crystal & space group & theory & formation energy [eV/atom] \\
\hline
BiCs$_{3}$SbCl$_{9}$ & P3m1, #156 & GGA-PBEsol & -1.6 \\